Calculated properties

[r2SCAN] RbLiS (P4/nmm, #129): E_form = -1.39 eV atom⁻¹